Computed values

compound  space group  case  observed  functional  remark  formation energy [eV/atom]
CuAlAsCl  R3m, no. 160  -  -  GGA-PBEsol  -  -0.4
SrMgSe2  R-3m, no. 166  -  -  PET-OMat-S+D3(BJ) (machine-learned potential)  -  -1.7
Na2TaNbO6  Fm-3m, no. 225  -  -  SevenNet-l3i5 (machine-learned potential)  -  -2.5
HgZn5S3Se3  P3m1, no. 156  -  -  GGA-PBE  -  -0.6
Cd6S3SeTe2  P3m1, no. 156  -  -  PW91  -  -0.6
Ga2AlSb3  Cm, no. 8  ordered Cm structure  -  SCAN  doubtful: it includes the strain energy of another functional's geometry  -0.2
Ag2HfWS6  R3, no. 146  -  -  MACE-MPA-0 (machine-learned potential)  -  -0.5
In2PAs  Cm  -  -  PW91  -  -0.2
HfZr4N5  Immm, no. 71  -  -  MACE-MPA-0 (machine-learned potential)  -  -1.8
Mg2Sb3AsO12  Cmm2, no. 35  -  -  MACE-MPA-0 (machine-learned potential)  -  -1.9
CaCuZrO4  I4mm, no. 107  -  -  SevenNet-l3i5 (machine-learned potential)  -  -2.4
BaSrSi4  P2/m, no. 10  -  -  r2SCAN+D3(BJ)  doubtful: it includes the strain energy of another functional's geometry  -0.4
InB2P3  P-6m2, no. 187  -  -  PET-OMAD-S (machine-learned potential)  doubtful: it includes the strain energy of another functional's geometry  0.2
Pb3ZrTi2O9  Cmmm  -  -  GGA-PBE  doubtful: it includes the strain energy of another functional's geometry  -2.3
NaInSTe  Pmm2, no. 25  -  -  GGA-PBE  -  -0.5
YNi  Pm-3m, no. 221  -  -  GGA-PBE  -  -0.4
SrGeTeS6  P-31m, no. 162  -  -  GGA-PBE  -  -0.3
GdCrBi3  Pbcm, no. 57  -  -  PBE+U  -  -0.2
Y2Sc3N5  R-3m, no. 166  -  -  GGA-PBE  -  -1.8
Li4AgCl5  I4/mmm  -  -  GGA-PBE  -  -1.5
Co2WReO8  P2  -  -  GGA-PBE  -  -1.5
CrRuAs2  Pmc21, no. 26  -  -  SCAN  doubtful: it includes the strain energy of another functional's geometry  -0.4
Ba2MnCoO6  P4/mmm, no. 123  -  -  GGA-PBEsol  -  -2.0
21R-carborundum  R3m, no. 160  -  SiC (phase not stated): formation enthalpy -65.3 kJ/mol (298 K, marked uncertain)  GGA-PBEsol  -  -0.3
Pb2SSe  Fd-3m, no. 227  -  -  GGA-PBEsol  -  -0.5
Ta2N2PBr  Pc, no. 7  -  -  SevenNet-0 (machine-learned potential)  doubtful: it includes the strain energy of another functional's geometry  -0.8
Cd2SeTe  P-4m2, no. 115  -  -  PBEsol+D3  doubtful: it includes the strain energy of another functional's geometry  -0.4
MgPbO2  Amm2, no. 38  -  -  MACE-MPA-0+D3(BJ) (machine-learned potential)  -  -1.8
Li2NbSe2  P-4m2  -  -  GGA-PBEsol  -  -0.6
WMoRh6  P-6m2, no. 187  -  -  GGA-PBE  -  -0.3
hexagonal gallium monophosphide  -  -  GaP (zincblende, F-43m): formation enthalpy -100.2 kJ/mol (298 K)  WC  -  -0.4
Ba2CdHgS4  Pmn21, no. 31  -  -  GGA-PBE  doubtful: it includes the strain energy of another functional's geometry  -1.2